Calculated properties

| Compound | Space group | Case | Method | Remark | Result |
|---|---|---|---|---|---|
| InGaZnO4 | No. 10 | oxygen–tin complex (O_i–Sn_In), ordered-cation cell, In site, coordination number 6 (O), d_avg = 2.19 Å, M = 1 μB (q = 0), M = 0 μB (q = -1) | HISS | one charge is never the lowest (negative U); it has rearranged away from the named sites; the pair isn't bound at some charges; this method missed its lab check | charge-state transition level (0/−) referenced to the VBM 2.67 eV; charge-state transition level (0/−) under the CBM 1.37 eV |
| bixbyite La2O3 | - | interstitial phosphorus atom | DFT-HSE06 | a lower state may be missing; r2SCAN misplaces the host's 4f levels; an unsure finite-size correction; the host's gap may be too narrow; this method missed its lab check | charge-state transition level (5+/3+) referenced to the VBM 2.60 eV; charge-state transition level (5+/3+) under the CBM 2.35 eV |